Relaxed structures from a DFT study of Ni on W's site beside a vacancy of Se in free-standing monolayer 2H-WSe2

They can include metastable forms and reference structures, such as a clean host or a free molecule. Learned potentials proposed many of the starting structures, and made any amorphous part.

A slab (NiSe71W35, net moment 2 μB), relaxed in HSE06:
107
Lattice="19.7233 0 0 -9.8616 17.0809 0 0 0 19" pbc="T T F"
Se 3.383 1.905 7.771
Se 6.616 1.899 7.839
Se 9.868 1.896 7.836
Se 13.127 1.898 7.838
Se 16.385 1.873 7.799
Se 1.667 4.735 7.809
Se 11.503 4.75 7.838
Se -1.658 4.769 7.784
Se 8.231 4.752 7.835
Se -3.294 7.611 7.829
Se 3.292 7.603 7.825
Se 6.582 7.6 7.836
Se 9.864 7.599 7.84
Se 13.145 7.6 7.837
Se -4.927 10.441 7.84
Se -1.64 10.431 7.835
Se 1.635 10.429 7.834
Se 4.92 10.427 7.838
Se 8.217 10.441 7.839
Se 11.507 10.444 7.839
Se 6.531 13.249 7.814
Se -6.547 13.272 7.813
Se -3.278 13.281 7.842
Se -0.004 13.276 7.837
Se 3.268 13.269 7.84
Se -4.905 16.123 7.83
Se -1.634 16.126 7.834
Se 1.631 16.125 7.837
Se 4.881 16.1 7.818
Se 4.949 4.767 7.856
Se 14.784 4.761 7.85
Se 0.005 7.562 7.865
Se 9.863 13.295 7.857
Se 8.166 16.118 7.899
Se -8.223 16.176 7.928
W 16.309 0.011 9.5
W 3.395 0.094 9.5
Se 0.009 1.569 9.498
W 4.975 2.842 9.5
W 11.497 2.849 9.501
W 14.766 2.841 9.501
W 1.928 2.923 9.5
W 8.243 2.855 9.501
W 17.825 3.002 9.5
W -0.002 5.625 9.5
W -3.286 5.732 9.5
W 3.281 5.734 9.5
W 6.599 5.709 9.501
W 9.866 5.7 9.501
W 13.138 5.706 9.501
W -4.933 8.546 9.5
W -1.655 8.54 9.5
W 1.661 8.539 9.5
W 4.929 8.536 9.5
W 8.219 8.549 9.501
W 11.508 8.549 9.501
W -6.569 11.395 9.5
W -3.278 11.381 9.5
W -0.003 11.379 9.5
W 3.274 11.373 9.5
W 6.559 11.378 9.5
W 9.861 11.386 9.5
W -8.138 14.208 9.5
W -4.931 14.221 9.5
W -1.636 14.234 9.501
W 1.632 14.228 9.501
W 4.916 14.213 9.5
W 8.126 14.178 9.5
Ni 9.819 16.362 9.499
W -3.264 17.072 9.501
W -0.001 17.078 9.501
W 3.27 17.071 9.501
Se 4.948 4.767 11.145
Se 0.005 7.561 11.135
Se 9.863 13.296 11.143
Se 8.167 16.118 11.1
Se -8.223 16.176 11.071
Se 3.383 1.905 11.229
Se 6.616 1.899 11.162
Se 9.868 1.896 11.166
Se 13.127 1.897 11.164
Se 16.386 1.873 11.202
Se 1.667 4.734 11.191
Se 11.503 4.75 11.164
Se -1.658 4.769 11.216
Se 8.23 4.752 11.166
Se 14.784 4.761 11.151
Se -3.294 7.611 11.172
Se 3.292 7.603 11.176
Se 6.582 7.6 11.165
Se 9.864 7.599 11.161
Se 13.145 7.6 11.164
Se -4.927 10.441 11.161
Se -1.64 10.431 11.166
Se 1.635 10.429 11.166
Se 4.92 10.427 11.163
Se 8.217 10.441 11.162
Se 11.507 10.444 11.162
Se 6.531 13.249 11.187
Se -6.548 13.272 11.187
Se -3.278 13.281 11.159
Se -0.004 13.276 11.164
Se 3.268 13.269 11.161
Se -4.906 16.123 11.17
Se -1.634 16.126 11.168
Se 1.631 16.125 11.165
Se 4.882 16.1 11.183

A slab (NiSe71W35, net moment 4 μB), relaxed in HSE06:
107
Lattice="19.7233 0 0 -9.8616 17.0809 0 0 0 19" pbc="T T F"
Se 3.312 1.87 7.82
Se 6.589 1.897 7.836
Se 9.861 1.896 7.834
Se 13.134 1.897 7.835
Se 16.411 1.87 7.82
Se 8.221 4.744 7.838
Se 11.502 4.744 7.837
Se -1.657 4.803 7.774
Se 1.658 4.803 7.774
Se 14.789 4.758 7.85
Se -3.297 7.621 7.827
Se 3.297 7.621 7.827
Se 6.578 7.592 7.836
Se 9.862 7.587 7.838
Se 13.146 7.592 7.836
Se -4.926 10.436 7.834
Se -1.639 10.442 7.834
Se 1.639 10.442 7.834
Se 4.926 10.436 7.834
Se 8.214 10.427 7.839
Se 11.509 10.427 7.839
Se -6.55 13.257 7.823
Se -3.276 13.275 7.839
Se 0 13.283 7.835
Se 3.276 13.275 7.839
Se 6.55 13.256 7.823
Se 9.862 13.254 7.837
Se -4.891 16.101 7.814
Se -1.636 16.129 7.837
Se 1.636 16.129 7.837
Se 4.891 16.101 7.814
Se 4.934 4.758 7.85
Se 0 7.593 7.861
Se -8.198 16.122 7.897
Se 8.2 16.122 7.9
W 9.861 0.001 9.5
Se 0 1.638 9.5
W 4.954 2.84 9.5
W 8.227 2.844 9.5
W 11.496 2.844 9.499
W 14.769 2.84 9.499
W 1.877 3.06 9.5
W 17.845 3.06 9.5
W -3.282 5.746 9.5
W 0 5.665 9.5
W 3.282 5.746 9.5
W 6.583 5.7 9.5
W 9.862 5.692 9.5
W 13.141 5.7 9.5
W -4.935 8.547 9.5
W 4.935 8.548 9.5
W 8.218 8.534 9.5
W 11.506 8.534 9.5
W -1.659 8.555 9.5
W 1.659 8.555 9.5
W -6.562 11.376 9.5
W -3.281 11.38 9.5
W 0 11.389 9.5
W 3.281 11.38 9.5
W 6.562 11.376 9.5
W 9.862 11.367 9.5
W -4.921 14.222 9.5
W -1.636 14.231 9.5
W 1.636 14.231 9.5
W 4.92 14.222 9.5
W 8.178 14.156 9.5
W 11.546 14.156 9.5
Ni 9.863 16.362 9.5
W -6.47 17.057 9.5
W -3.279 17.073 9.5
W 3.279 17.073 9.499
W 6.469 17.056 9.5
Se 14.789 4.757 11.149
Se 0 7.593 11.14
Se -8.2 16.121 11.101
Se 8.198 16.123 11.101
Se 3.312 1.87 11.18
Se 6.59 1.897 11.164
Se 9.862 1.896 11.165
Se 13.133 1.897 11.163
Se 16.41 1.87 11.179
Se 8.222 4.744 11.162
Se 11.502 4.744 11.162
Se -1.658 4.803 11.226
Se 1.658 4.803 11.226
Se 4.934 4.758 11.15
Se -3.298 7.621 11.173
Se 3.297 7.621 11.173
Se 6.578 7.592 11.164
Se 9.862 7.587 11.162
Se 13.146 7.592 11.164
Se -4.926 10.436 11.166
Se -1.639 10.442 11.167
Se 1.639 10.442 11.167
Se 4.926 10.436 11.166
Se 8.214 10.427 11.161
Se 11.509 10.426 11.161
Se -6.55 13.256 11.177
Se -3.276 13.275 11.161
Se 0 13.284 11.165
Se 3.276 13.275 11.16
Se 6.55 13.257 11.177
Se 9.861 13.254 11.163
Se -4.891 16.101 11.186
Se -1.636 16.129 11.162
Se 1.636 16.129 11.162
Se 4.89 16.101 11.185

A slab (NiSe71W35), relaxed in HSE06:
107
Lattice="19.7233 0 0 -9.8616 17.0809 0 0 0 19" pbc="T T F"
Se 3.268 1.917 7.831
Se 16.458 1.913 7.832
Se -1.661 4.817 7.779
Se 1.662 4.816 7.781
Se -6.546 13.236 7.84
Se 6.543 13.234 7.84
Se 9.862 13.22 7.847
Se -8.182 16.058 7.816
Se -4.902 16.11 7.822
Se 4.899 16.108 7.823
Se 8.181 16.057 7.82
Se 6.565 1.911 7.873
Se 9.862 1.907 7.887
Se 13.159 1.911 7.872
Se 8.216 4.743 7.896
Se 11.508 4.743 7.896
Se 4.931 4.757 7.874
Se 14.793 4.756 7.874
Se -3.295 7.61 7.872
Se 0 7.638 7.852
Se 3.295 7.611 7.872
Se 6.574 7.584 7.89
Se 9.862 7.575 7.898
Se 13.15 7.583 7.89
Se -4.925 10.426 7.88
Se 4.925 10.425 7.88
Se 8.211 10.406 7.885
Se 11.512 10.406 7.885
Se -1.644 10.456 7.87
Se 1.643 10.456 7.87
Se -3.279 13.282 7.872
Se -0.001 13.296 7.871
Se 3.277 13.281 7.872
Se -1.64 16.142 7.874
Se 1.639 16.141 7.875
Se 0.002 1.705 8.142
W -1.579 2.995 9.412
W 1.582 2.993 9.413
Ni 9.86 16.454 9.375
W 3.33 0.001 9.457
W 6.556 0 9.522
W 9.861 0.009 9.541
W 13.166 0 9.522
W 8.208 2.842 9.549
W 11.516 2.841 9.549
W 4.898 2.857 9.516
W 14.826 2.856 9.516
W -3.267 5.706 9.528
W 0.001 5.711 9.483
W 3.268 5.707 9.528
W -4.929 8.537 9.548
W 4.928 8.537 9.548
W -1.646 8.559 9.527
W 1.646 8.559 9.527
W -6.565 11.373 9.54
W -3.286 11.388 9.538
W -0.001 11.4 9.535
W 3.285 11.388 9.538
W 6.564 11.372 9.54
W 9.861 11.356 9.536
W -4.938 14.232 9.517
W -1.643 14.242 9.534
W 1.641 14.242 9.534
W 4.935 14.231 9.517
W 8.184 14.153 9.492
W 11.537 14.155 9.493
W 6.53 17.074 9.459
W 6.564 5.691 9.552
W 9.862 5.683 9.56
W 13.161 5.69 9.551
W 8.214 8.523 9.556
W 11.51 8.523 9.556
Se -8.277 16.179 11.034
Se 8.272 16.176 11.036
Se 3.14 1.911 11.109
Se 16.585 1.909 11.106
Se 6.531 1.897 11.189
Se 9.862 1.897 11.209
Se 13.193 1.896 11.189
Se 4.899 4.737 11.193
Se 8.207 4.735 11.215
Se 11.517 4.734 11.214
Se 14.825 4.736 11.193
Se -1.588 4.751 11.183
Se 1.591 4.752 11.182
Se -3.272 7.592 11.198
Se 0 7.594 11.169
Se 3.272 7.593 11.198
Se 6.564 7.583 11.218
Se 9.862 7.58 11.221
Se 13.16 7.583 11.218
Se -4.923 10.437 11.207
Se -1.641 10.447 11.198
Se 1.64 10.447 11.198
Se 4.923 10.436 11.207
Se 8.214 10.428 11.207
Se 11.51 10.428 11.207
Se -6.57 13.28 11.195
Se -3.294 13.295 11.189
Se -0.001 13.297 11.198
Se 3.292 13.294 11.19
Se 6.568 13.278 11.195
Se 9.861 13.271 11.169
Se -4.959 16.137 11.175
Se -1.658 16.143 11.192
Se 1.656 16.142 11.192
Se 4.955 16.135 11.176

A slab (NiSe71W35, charge -1, net moment 1 μB), relaxed in r2SCAN+rVV10:
107
Lattice="19.7951 0 0 -9.8975 17.143 0 0 0 19" pbc="T T F"
Se 3.392 1.904 7.76
Se 6.636 1.904 7.832
Se 9.897 1.902 7.83
Se 13.159 1.904 7.832
Se 16.403 1.904 7.76
Se -1.665 4.738 7.806
Se 1.664 4.737 7.806
Se 8.255 4.772 7.829
Se 11.539 4.772 7.829
Se -3.302 7.625 7.822
Se 3.301 7.625 7.822
Se 6.602 7.633 7.831
Se 9.897 7.634 7.835
Se 13.192 7.633 7.831
Se -4.942 10.474 7.835
Se -1.643 10.462 7.829
Se 1.642 10.462 7.829
Se 4.941 10.474 7.835
Se 8.247 10.492 7.834
Se 11.548 10.492 7.834
Se -6.565 13.32 7.806
Se -3.285 13.323 7.835
Se 0 13.32 7.831
Se 3.284 13.323 7.835
Se 6.564 13.32 7.805
Se -4.914 16.174 7.822
Se -1.639 16.182 7.827
Se 1.638 16.182 7.827
Se 4.914 16.174 7.821
Se 4.963 4.78 7.851
Se 14.832 4.781 7.851
Se 0 7.577 7.861
Se 9.897 13.365 7.856
Se -8.222 16.234 7.916
Se 8.222 16.234 7.915
W 3.431 0.093 9.5
W 16.364 0.093 9.5
Se 0 1.565 9.504
W 4.99 2.847 9.499
W 14.805 2.847 9.498
W 1.945 2.92 9.501
W 8.266 2.866 9.497
W 11.528 2.866 9.496
W 17.85 2.92 9.501
W 0 5.636 9.5
W -3.288 5.746 9.499
W 3.288 5.746 9.499
W 6.619 5.733 9.497
W 9.897 5.725 9.496
W 13.176 5.733 9.497
W -4.945 8.571 9.497
W -1.663 8.564 9.498
W 1.662 8.564 9.498
W 4.944 8.571 9.497
W 8.246 8.588 9.497
W 11.548 8.588 9.497
W -6.588 11.438 9.497
W -3.286 11.418 9.497
W 0 11.415 9.497
W 3.285 11.418 9.497
W 6.587 11.438 9.497
W 9.897 11.442 9.497
W -8.153 14.264 9.498
W -4.941 14.268 9.498
W -1.639 14.281 9.497
W 1.638 14.281 9.497
W 4.94 14.268 9.497
W 8.153 14.264 9.498
Ni 9.897 16.414 9.499
W -3.274 17.13 9.497
W 0 17.136 9.496
W 3.274 17.131 9.497
Se 4.964 4.781 11.146
Se 14.83 4.781 11.145
Se 0 7.579 11.137
Se 9.897 13.364 11.139
Se -8.223 16.233 11.083
Se 8.222 16.233 11.082
Se 3.394 1.904 11.24
Se 6.638 1.904 11.163
Se 9.897 1.902 11.163
Se 13.157 1.904 11.163
Se 16.4 1.904 11.24
Se -1.666 4.739 11.194
Se 1.665 4.739 11.194
Se 8.256 4.772 11.164
Se 11.538 4.772 11.164
Se -3.302 7.626 11.174
Se 3.302 7.626 11.175
Se 6.603 7.633 11.163
Se 9.897 7.634 11.158
Se 13.191 7.633 11.163
Se -4.942 10.474 11.16
Se -1.643 10.463 11.166
Se 1.642 10.463 11.166
Se 4.941 10.474 11.16
Se 8.247 10.492 11.16
Se 11.547 10.492 11.16
Se -6.565 13.32 11.19
Se -3.284 13.323 11.159
Se 0 13.321 11.163
Se 3.284 13.323 11.159
Se 6.564 13.32 11.19
Se -4.912 16.174 11.175
Se -1.638 16.182 11.166
Se 1.637 16.182 11.166
Se 4.912 16.174 11.174

A slab (NiSe71W35, charge -1, net moment 1 μB), relaxed in r2SCAN+rVV10:
107
Lattice="19.7951 0 0 -9.8975 17.143 0 0 0 19" pbc="T T F"
Se 3.214 1.908 7.848
Se 6.57 1.902 7.814
Se 9.897 1.904 7.797
Se 13.224 1.902 7.814
Se 16.581 1.908 7.848
Se -1.619 4.749 7.809
Se 1.618 4.749 7.809
Se 4.929 4.762 7.808
Se 8.241 4.759 7.79
Se 11.553 4.759 7.79
Se 14.865 4.762 7.808
Se -3.288 7.621 7.796
Se 0 7.608 7.822
Se 3.287 7.621 7.796
Se 6.592 7.621 7.79
Se 9.897 7.62 7.792
Se 13.203 7.621 7.79
Se -4.942 10.478 7.803
Se -1.646 10.481 7.802
Se 1.645 10.481 7.803
Se 4.941 10.478 7.803
Se 8.247 10.483 7.809
Se 11.548 10.483 7.809
Se -6.59 13.334 7.813
Se -3.303 13.342 7.819
Se 0 13.341 7.807
Se 3.302 13.342 7.819
Se 6.589 13.334 7.814
Se -4.972 16.193 7.833
Se -1.66 16.198 7.81
Se 1.659 16.197 7.811
Se 4.971 16.193 7.833
Se 9.897 13.35 7.867
Se -8.306 16.259 8.005
Se 8.304 16.258 8.005
W 9.897 0.005 9.467
W -1.667 2.942 9.549
W 1.667 2.941 9.549
W 4.925 2.867 9.482
W 8.243 2.858 9.459
W 11.552 2.858 9.459
W 14.87 2.867 9.482
W -3.28 5.732 9.468
W 0 5.702 9.492
W 3.279 5.732 9.467
W 6.595 5.719 9.455
W 9.897 5.711 9.451
W 13.2 5.719 9.455
W -4.942 8.568 9.46
W -1.652 8.58 9.471
W 1.651 8.58 9.471
W 4.941 8.568 9.46
W 8.243 8.567 9.458
W 11.552 8.567 9.458
W -6.584 11.422 9.476
W -3.292 11.426 9.471
W 0 11.434 9.47
W 3.291 11.426 9.471
W 6.584 11.422 9.476
W 9.897 11.414 9.485
W -8.181 14.223 9.535
W 8.18 14.222 9.536
W -4.951 14.278 9.497
W -1.645 14.292 9.474
W 1.644 14.292 9.475
W 4.95 14.278 9.497
W -3.308 17.138 9.485
W 3.307 17.138 9.485
W 3.372 0.048 9.551
W 16.422 0.047 9.551
Ni 9.896 16.411 9.666
Se 0 1.621 10.669
Se 6.595 1.92 11.134
Se 9.897 1.914 11.123
Se 13.199 1.92 11.134
Se 4.949 4.78 11.126
Se 8.247 4.765 11.117
Se 11.547 4.765 11.117
Se 14.845 4.78 11.126
Se -3.299 7.629 11.135
Se 0 7.631 11.136
Se 3.299 7.629 11.135
Se 6.596 7.617 11.122
Se 9.897 7.612 11.116
Se 13.199 7.617 11.122
Se -4.937 10.461 11.132
Se -1.645 10.48 11.137
Se 1.644 10.48 11.137
Se 4.936 10.461 11.132
Se 8.24 10.456 11.135
Se 11.555 10.456 11.135
Se -3.283 13.326 11.141
Se -0.001 13.336 11.138
Se 3.282 13.326 11.141
Se -1.643 16.198 11.138
Se 1.642 16.198 11.138
Se 3.307 1.937 11.193
Se 16.487 1.937 11.193
Se -1.662 4.79 11.191
Se 1.662 4.79 11.191
Se -6.553 13.283 11.188
Se 6.552 13.283 11.189
Se 9.897 13.294 11.17
Se -8.183 16.127 11.21
Se 8.181 16.126 11.21
Se -4.915 16.173 11.189
Se 4.914 16.173 11.19

A slab (NiSe71W35, charge -1, net moment 3 μB), relaxed in r2SCAN+rVV10:
107
Lattice="19.7951 0 0 -9.8975 17.143 0 0 0 19" pbc="T T F"
Se 3.353 1.9 7.792
Se 6.625 1.905 7.837
Se 9.904 1.903 7.836
Se 13.19 1.903 7.836
Se 16.49 1.874 7.822
Se -1.654 4.816 7.768
Se 1.66 4.783 7.792
Se 8.256 4.764 7.836
Se 11.55 4.762 7.838
Se -3.306 7.648 7.826
Se 3.304 7.64 7.823
Se 6.602 7.622 7.836
Se 9.9 7.62 7.839
Se 13.197 7.622 7.836
Se -4.946 10.481 7.835
Se -1.647 10.479 7.832
Se 1.641 10.477 7.832
Se 4.939 10.47 7.834
Se 8.244 10.471 7.837
Se 11.551 10.474 7.838
Se -6.58 13.322 7.816
Se -3.291 13.33 7.839
Se -0.003 13.33 7.834
Se 3.282 13.32 7.837
Se 6.565 13.302 7.816
Se 9.898 13.318 7.838
Se -4.921 16.174 7.82
Se -1.642 16.187 7.833
Se 1.639 16.185 7.836
Se 4.9 16.155 7.809
Se 4.953 4.779 7.854
Se 14.852 4.772 7.851
Se 0.004 7.615 7.859
Se -8.246 16.222 7.905
Se 8.213 16.179 7.891
W 3.405 0.047 9.498
Se 0 1.586 9.498
W 4.973 2.847 9.501
W 14.839 2.843 9.501
W 8.265 2.861 9.502
W 11.547 2.855 9.502
W 1.893 2.993 9.499
W 17.939 3.067 9.499
W -0.001 5.678 9.5
W 6.614 5.724 9.502
W 9.902 5.714 9.502
W 13.194 5.721 9.502
W -3.285 5.767 9.501
W 3.283 5.764 9.501
W -4.95 8.582 9.501
W -1.662 8.585 9.501
W 1.667 8.584 9.501
W 4.946 8.573 9.501
W 8.248 8.572 9.502
W 11.551 8.571 9.502
W -6.589 11.433 9.5
W -3.292 11.426 9.501
W -0.003 11.429 9.501
W 3.288 11.419 9.501
W 6.582 11.418 9.5
W 9.896 11.419 9.5
W -8.201 14.235 9.498
W 8.19 14.21 9.499
W -4.946 14.279 9.5
W -1.642 14.287 9.501
W 1.638 14.28 9.501
W 4.931 14.269 9.5
Ni 9.871 16.391 9.497
W -3.285 17.132 9.501
W -0.001 17.14 9.502
W 3.288 17.131 9.501
W 6.484 17.112 9.499
Se 4.952 4.778 11.148
Se 0.004 7.614 11.142
Se -8.246 16.223 11.089
Se 8.213 16.18 11.104
Se 3.351 1.899 11.207
Se 6.623 1.905 11.165
Se 9.904 1.903 11.168
Se 13.191 1.903 11.166
Se 16.491 1.873 11.177
Se -1.653 4.815 11.232
Se 1.659 4.781 11.207
Se 8.255 4.765 11.169
Se 11.55 4.762 11.167
Se 14.853 4.772 11.151
Se -3.306 7.648 11.176
Se 3.304 7.639 11.179
Se 6.602 7.623 11.167
Se 9.9 7.62 11.165
Se 13.198 7.622 11.167
Se -4.946 10.482 11.167
Se -1.647 10.479 11.171
Se 1.642 10.477 11.171
Se 4.94 10.47 11.168
Se 8.245 10.472 11.165
Se 11.55 10.475 11.163
Se -6.581 13.323 11.182
Se -3.293 13.331 11.163
Se -0.004 13.33 11.169
Se 3.283 13.32 11.165
Se 6.566 13.303 11.183
Se 9.899 13.32 11.159
Se -4.923 16.174 11.18
Se -1.643 16.187 11.17
Se 1.64 16.185 11.167
Se 4.901 16.155 11.191

A slab (NiSe71W35, charge -1, net moment 3 μB), relaxed in r2SCAN+rVV10:
107
Lattice="19.7951 0 0 -9.8975 17.143 0 0 0 19" pbc="T T F"
Se 6.549 1.9 7.802
Se 9.897 1.904 7.784
Se 13.246 1.9 7.802
Se 4.909 4.749 7.804
Se 14.885 4.749 7.804
Se -1.582 4.776 7.8
Se 1.581 4.776 7.8
Se 8.234 4.753 7.781
Se 11.561 4.753 7.781
Se -3.283 7.619 7.803
Se 0 7.632 7.828
Se 3.283 7.619 7.803
Se 6.587 7.614 7.784
Se 9.897 7.613 7.782
Se 13.208 7.614 7.784
Se -4.945 10.479 7.797
Se -1.648 10.487 7.801
Se 1.647 10.487 7.801
Se 4.944 10.479 7.797
Se 8.246 10.476 7.804
Se 11.548 10.476 7.803
Se -6.602 13.34 7.818
Se -3.308 13.343 7.811
Se 0 13.343 7.797
Se 3.307 13.343 7.812
Se 6.601 13.339 7.818
Se -4.971 16.187 7.81
Se -1.663 16.198 7.8
Se 1.662 16.198 7.801
Se 4.97 16.187 7.81
Se 3.125 1.919 7.9
Se 16.67 1.918 7.902
Se 9.897 13.337 7.851
Se -8.323 16.259 8.004
Se 8.322 16.258 8.004
W 8.234 2.849 9.445
W 11.561 2.849 9.446
W 6.583 5.711 9.447
W 9.897 5.704 9.438
W 13.212 5.711 9.447
W 11.552 8.558 9.45
W 9.897 0.007 9.453
W 4.911 2.861 9.481
W 14.883 2.861 9.482
W -3.269 5.724 9.473
W 0 5.742 9.516
W 3.269 5.723 9.473
W -4.945 8.57 9.456
W -1.652 8.594 9.475
W 1.652 8.594 9.475
W 4.944 8.57 9.456
W 8.243 8.558 9.45
W -6.588 11.42 9.471
W -3.297 11.431 9.466
W 0 11.442 9.466
W 3.296 11.431 9.466
W 6.588 11.42 9.471
W 9.897 11.408 9.481
W 8.214 14.219 9.533
W 11.58 14.22 9.533
W -4.952 14.288 9.49
W -1.647 14.293 9.465
W 1.646 14.293 9.465
W 4.951 14.288 9.49
W -6.53 17.129 9.544
W -3.317 17.138 9.473
W 3.316 17.138 9.474
W 6.529 17.129 9.544
W -1.539 3.014 9.566
W 1.539 3.012 9.565
Ni 9.897 16.534 9.683
Se 0 1.681 10.914
Se 6.585 1.914 11.125
Se 9.897 1.914 11.109
Se 13.21 1.914 11.125
Se 4.941 4.767 11.124
Se 8.243 4.757 11.102
Se 11.551 4.757 11.102
Se 14.853 4.767 11.124
Se -3.304 7.633 11.132
Se 3.303 7.633 11.132
Se 6.595 7.608 11.115
Se 9.897 7.601 11.107
Se 13.2 7.608 11.115
Se 8.24 10.446 11.128
Se 11.555 10.447 11.128
Se -4.941 10.465 11.129
Se -1.649 10.496 11.136
Se 1.648 10.496 11.136
Se 4.94 10.464 11.129
Se -3.286 13.331 11.133
Se -0.001 13.345 11.131
Se 3.285 13.331 11.134
Se -1.644 16.202 11.124
Se 1.643 16.202 11.124
Se 3.248 1.935 11.157
Se 16.546 1.935 11.157
Se -1.651 4.825 11.219
Se 1.65 4.824 11.218
Se 0 7.671 11.153
Se -6.562 13.289 11.176
Se 6.561 13.288 11.176
Se 9.897 13.278 11.18
Se -8.192 16.129 11.206
Se 8.191 16.128 11.206
Se -4.907 16.17 11.194
Se 4.906 16.17 11.194

A slab (NiSe71W35, charge -1, net moment 5 μB), relaxed in r2SCAN+rVV10:
107
Lattice="19.7951 0 0 -9.8975 17.143 0 0 0 19" pbc="T T F"
Se 3.309 1.868 7.824
Se 6.61 1.907 7.835
Se 9.897 1.906 7.837
Se 13.185 1.907 7.834
Se 16.486 1.868 7.823
Se -1.657 4.813 7.771
Se 1.657 4.812 7.772
Se 8.25 4.765 7.839
Se 11.545 4.765 7.839
Se -3.308 7.645 7.827
Se 3.307 7.645 7.827
Se 6.601 7.623 7.837
Se 9.897 7.622 7.84
Se 13.194 7.624 7.837
Se -4.942 10.475 7.834
Se -1.644 10.478 7.833
Se 1.644 10.478 7.833
Se 4.941 10.475 7.834
Se 8.246 10.477 7.839
Se 11.549 10.477 7.839
Se -6.575 13.312 7.83
Se -3.284 13.321 7.836
Se 0 13.329 7.835
Se 3.283 13.321 7.836
Se 6.575 13.311 7.83
Se 9.897 13.333 7.841
Se -8.169 16.178 7.839
Se -4.891 16.162 7.818
Se -1.637 16.186 7.836
Se 1.636 16.186 7.836
Se 4.89 16.162 7.818
Se 8.168 16.177 7.838
Se 4.948 4.771 7.85
Se 14.847 4.771 7.85
Se 0 7.621 7.859
W 9.897 0.001 9.503
Se -0.001 1.601 9.496
W 4.964 2.845 9.502
W 14.831 2.845 9.501
W 8.254 2.857 9.503
W 11.541 2.857 9.503
W 1.864 3.06 9.499
W 17.93 3.061 9.499
W 0 5.686 9.5
W 6.603 5.722 9.503
W 9.897 5.717 9.504
W 13.191 5.722 9.503
W -3.287 5.762 9.501
W 3.287 5.761 9.502
W -4.95 8.579 9.503
W -1.664 8.584 9.502
W 1.664 8.584 9.503
W 4.95 8.579 9.503
W 8.247 8.574 9.503
W 11.548 8.574 9.503
W -6.583 11.418 9.502
W -3.29 11.421 9.503
W 0 11.428 9.503
W 3.289 11.421 9.503
W 6.583 11.418 9.502
W 9.897 11.428 9.502
W -8.206 14.253 9.5
W -4.926 14.272 9.502
W -1.641 14.28 9.503
W 1.64 14.28 9.503
W 4.926 14.272 9.501
W 8.205 14.253 9.5
Ni 9.897 16.42 9.498
W -6.498 17.098 9.5
W -3.277 17.139 9.502
W 3.276 17.139 9.502
W 6.497 17.097 9.499
Se 0 7.619 11.145
Se 3.306 1.868 11.176
Se 6.608 1.907 11.17
Se 9.898 1.906 11.17
Se 13.187 1.907 11.17
Se 16.488 1.867 11.175
Se -1.656 4.811 11.229
Se 1.656 4.81 11.229
Se 4.946 4.771 11.154
Se 8.249 4.765 11.168
Se 11.546 4.765 11.167
Se 14.849 4.77 11.153
Se -3.307 7.644 11.178
Se 3.307 7.644 11.178
Se 6.601 7.624 11.169
Se 9.897 7.622 11.167
Se 13.194 7.623 11.169
Se -4.942 10.476 11.171
Se -1.645 10.477 11.173
Se 1.644 10.477 11.173
Se 4.942 10.475 11.171
Se 8.246 10.478 11.166
Se 11.548 10.478 11.166
Se -6.577 13.313 11.172
Se -3.285 13.321 11.169
Se 0 13.329 11.171
Se 3.284 13.321 11.169
Se 6.576 13.313 11.172
Se 9.897 13.334 11.16
Se -8.17 16.179 11.158
Se -4.893 16.163 11.184
Se -1.638 16.186 11.17
Se 1.637 16.186 11.17
Se 4.892 16.163 11.184
Se 8.169 16.178 11.158

A slab (NiSe71W35, charge -1, net moment 1 μB), relaxed in HSE06:
107
Lattice="19.7233 0 0 -9.8616 17.0809 0 0 0 19" pbc="T T F"
Se 3.386 1.9 7.766
Se 6.615 1.895 7.833
Se 9.862 1.894 7.832
Se 13.108 1.895 7.834
Se 16.337 1.899 7.766
Se -1.664 4.722 7.809
Se 1.664 4.722 7.809
Se 8.227 4.753 7.831
Se 11.497 4.753 7.831
Se -3.29 7.598 7.822
Se 3.29 7.599 7.822
Se 6.58 7.604 7.832
Se 9.862 7.605 7.837
Se 13.144 7.604 7.832
Se -4.922 10.434 7.836
Se -1.636 10.422 7.83
Se 1.636 10.422 7.83
Se 4.922 10.434 7.836
Se 8.217 10.453 7.835
Se 11.506 10.453 7.835
Se -6.536 13.266 7.805
Se -3.271 13.273 7.836
Se 0 13.27 7.833
Se 3.271 13.273 7.836
Se 6.535 13.267 7.806
Se -4.895 16.116 7.827
Se -1.631 16.121 7.829
Se 1.631 16.121 7.829
Se 4.894 16.116 7.828
Se 4.946 4.764 7.854
Se 14.777 4.763 7.855
Se 0 7.543 7.865
Se 9.861 13.318 7.862
Se -8.192 16.17 7.921
Se 8.192 16.17 7.923
W 3.415 0.094 9.499
W 16.307 0.093 9.5
Se 0 1.552 9.512
W 4.979 2.836 9.497
W 14.745 2.836 9.499
W 1.937 2.909 9.501
W 8.237 2.854 9.495
W 11.486 2.854 9.496
W 17.786 2.909 9.502
W 0 5.608 9.499
W -3.278 5.729 9.498
W 3.278 5.729 9.497
W 6.597 5.712 9.495
W 9.862 5.703 9.494
W 13.126 5.712 9.496
W -4.927 8.538 9.495
W -1.657 8.532 9.496
W 1.657 8.532 9.496
W 4.927 8.538 9.495
W 8.216 8.557 9.494
W 11.507 8.557 9.494
W -6.563 11.393 9.495
W -3.272 11.375 9.495
W 0 11.371 9.495
W 3.272 11.375 9.495
W 6.562 11.393 9.495
W 9.861 11.398 9.495
W -8.114 14.208 9.496
W -4.921 14.212 9.496
W -1.632 14.228 9.495
W 1.632 14.228 9.495
W 4.92 14.212 9.496
W 8.114 14.208 9.497
Ni 9.862 16.349 9.5
W -3.257 17.068 9.496
W 0 17.072 9.495
W 3.257 17.068 9.497
Se 4.948 4.765 11.139
Se 14.776 4.765 11.14
Se 0 7.547 11.129
Se 9.861 13.316 11.13
Se -8.191 16.166 11.076
Se 8.192 16.166 11.076
Se 3.389 1.899 11.233
Se 6.617 1.895 11.159
Se 9.861 1.894 11.158
Se 13.106 1.895 11.16
Se 16.334 1.898 11.234
Se -1.665 4.726 11.191
Se 1.666 4.726 11.19
Se 8.227 4.754 11.159
Se 11.496 4.754 11.159
Se -3.291 7.601 11.17
Se 3.291 7.601 11.17
Se 6.58 7.604 11.157
Se 9.862 7.606 11.152
Se 13.143 7.605 11.158
Se -4.922 10.434 11.154
Se -1.636 10.423 11.16
Se 1.636 10.423 11.16
Se 4.922 10.434 11.154
Se 8.217 10.452 11.155
Se 11.506 10.452 11.154
Se -6.535 13.265 11.186
Se -3.271 13.273 11.154
Se 0 13.27 11.157
Se 3.27 13.272 11.155
Se 6.535 13.265 11.186
Se -4.893 16.115 11.167
Se -1.63 16.12 11.162
Se 1.63 16.12 11.163
Se 4.892 16.114 11.168
